Computed values

When CoNiSi<sub>4</sub> in R-3m, #166 is calculated with MACE-MPA-0 (machine-learned potential), the cell volume per atom is 13 Å3/atom. When Cd replacing Al (CdAl) in Cu<sub>3</sub>Al in P4/mmm, #123 (on 1 of 8 sublattice sites) is calculated with PBE, the substitutional energy is 1.0 eV. We ran PBE on IrNi<sub>2</sub>Au (110) in Pmmm, #47 (6.5 Å thick film) and found that its DOS within ~0.2 eV of E<sub>F</sub> is 1.509 states/eV per atom, its spin polarization near the Fermi level is -32.56 % and its largest local spin magnetic moment μ<sub>spin</sub> is 0.825 μ_B. When a (100) film of TiSi (roughly 10 Å in thickness, outermost Si sites occupied by Cu) is calculated with PBE, the DOS within ~0.2 eV of E<sub>F</sub> is 0.787 states/eV per atom, the spin polarization near the Fermi level is 23.27 % and the largest local spin magnetic moment μ<sub>spin</sub> is 0.515 μ_B. We ran PBE on SnSiO4 in F222 and found that its density is 3.280 g/cm3, its mean NN distance is 1.736 Å, its lattice parameter a is 5.180 Å, its b is 10.17 Å, its length of lattice vector c is 16.21 Å and its mean nearest-neighbour (NN) distance of tin for a coordination number of 4 is 1.956 Å. We ran LDA on a neutral W-site vacancy (VW) (8-fold site) in NbW<sub>2</sub>Mo<sub>2</sub> in I4mm, #107 (relative to the pure elements, supercell of 25 atoms) (remark: doubtful: it includes the strain energy of another functional's geometry) and found that its defect formation energy is 4.3 eV. We ran PBE on Hg replacing Ga (HgGa) (12-fold site) in ordered In<sub>0.25</sub>Al<sub>0.125</sub>Ga<sub>0.625</sub> in Fmmm, #69 (dopant: Hg, 20%) and found that its lattice parameter a is 6.289 Å, its b is 8.636 Å, its mean dopant–neighbour distance over the 12 closest atoms is 3.103 Å and its ΔV<sub>atom</sub>/V<sub>atom</sub> is 4.139 %. We ran PBE on the (110) surface of chalcopyrite CuInSe2 in I-42d (4.2 Å film) and found that its mean NN distance is 2.459 Å, its film thickness (nucleus to nucleus) is 2.715 Å and its minimum atomic pair distance r<sub>min</sub> is 2.348 Å. When N replacing O (NO) in MnO in R-3m, #166 (on 1 of 14 sublattice sites) is calculated with r2SCAN (remark: doubtful), the net spin magnetic moment per cell is 0.032 μ_B and the largest local spin magnetic moment μ<sub>spin</sub> is 4.438 μ_B. We ran PBEsol on Cs<sub>2</sub>SnI<sub>6</sub> (111) in Fm-3m, #225 (20.0 Å thick film) (remark: doubtful: the gap is so narrow that the bands may be crossed or inverted) and found that its computed direct band gap is 0.129 eV. When t-LaNbO<sub>4</sub> (001) (5.9 Å thick film) is calculated with r2SCAN, the E<sub>vac</sub> − E<sub>CBM</sub> is 2.4 eV. We ran PBE on orthorhombic GeSe and found that its computed energy gap is 0.6 eV. When it is measured, the band gap is 1.1 eV (orthorhombic distorted rocksalt).